Calculated properties

We ran HISS on YNiAuZn [R3m] and found that its DOS within ~0.2 eV of EF is 0.438 states/eV per atom, its mean Fermi velocity ⟨vF⟩ is 6.933 10⁵ m/s, its shear modulus (VRH average) is 32.90 GPa, its VRH Young's modulus is 88.27 GPa, its single-crystal elastic constant C11 is 154.4 GPa and its single-crystal elastic constant C12 is 84.83 GPa. We ran DFT-r2SCAN on AlRu₄Nb₃ [Cmmm] and found that its DOS within ~0.2 eV of EF is 0.725 states/eV per atom. When Ca2PdZnP2 [P-6m2] is calculated with DFT-r2SCAN, the DOS within ~0.2 eV of EF is 0.392 states/eV per atom, the Drude plasma energy ħω_p averaged over directions is 3.464 eV, the basal-plane Drude plasma energy ħω_p is 3.909 eV, the ħω_p,c is 2.329 eV, the product of resistivity and electron mean free path, averaged over directions is 22.83 10⁻¹⁶ Ω m² and the basal-plane resistivity scaling figure of merit (ρ0λ) is 19.53 10⁻¹⁶ Ω m². We ran HSE12s on Ga₂Zr₄CN [P3̄m1] (remark: doubtful: the average over energy may be far from the value at the Fermi level itself, and can even change the other way) and found that its DOS within ~0.2 eV of EF is 0.292 states/eV per atom. We ran TM on AgCo₂Zr₂ [Immm] (+1.5% equibiaxial strain in (001)) and found that its DOS within ~0.2 eV of EF is 0.674 states/eV per atom, its spin polarization near EF is 4.90 % and its maximum site-projected spin moment is 0.632 μ_B. When Mo2SiP [P4mm] is calculated with HSE12s, the DOS within ~0.2 eV of EF is 0.301 states/eV per atom and the mean Fermi velocity ⟨vF⟩ is 5.758 10⁵ m/s. We ran DFT (LDA) on Mn₃Al₂Hf [P4/mmm] and found that its DOS within ~0.2 eV of EF is 1.292 states/eV per atom, its spin polarization near EF is -49.73 % and its maximum site-projected spin moment is 2.128 μ_B. We ran DFT-PBEsol on Mo₂GeSn [R3̄m] and found that its DOS within ~0.2 eV of EF is 0.836 states/eV per atom.